ωB97M-V/SMD//B3LYP-D4 run on fifth transition state in the aqueous cleavage of the Si-O bond of SiF3-OSi(OH)3 (a cluster model of SiO2) by water (helped by NH3), 3 further explicit waters, etchant at 1 mol/L, associative path; at this point: Si-O breaks finished: Si-O Wiberg bond order (bond to the leaving group) = 0.15, intrinsic atomic orbital charge on the central Si = 1.97 e, intrinsic atomic orbital charge on the leaving O = -0.88 e
r2SCAN with semicore states run on amorphous Ga-Zn oxide (Ga:Zn = 1:5), Zn atom (bonded to 4 O at 1.90 to 2.02 Å), defect-free, quenched sample 1 (remark: such values missed their lab check; a learned potential made the glass) finished: quadrupole coupling C_Q of ⁶⁷Zn = 18.2 MHz